Simulation summary

formula  space group  case  theory  remark  result
Ni10Al2Se3S  Amm2, no. 38  -  DFT-LDA  doubtful: it includes the strain energy of another functional's geometry  formation energy referenced to the I4/mmm phases of Ni5AlSe2 and Ni5AlS2 -0.991 meV per atom
Sr3MgO  Pm-3m  neutral Sr vacancy, 40-atom cell  r²SCAN  -  D(E) averaged from about 0.4 eV below to about 0.4 eV above EF 0.675 states/eV per atom
La2Te5  Cmcm  -  r²SCAN+SOC  -  D(E) averaged from about 0.4 eV below to about 0.4 eV above EF 0.222 states/eV per atom
Pt2Al3  P-3m1, no. 164  Mo substitutional on Pt, 1 out of 18  r²SCAN-L  -  D(E) averaged from about 0.4 eV below to about 0.4 eV above EF 0.282 states/eV per atom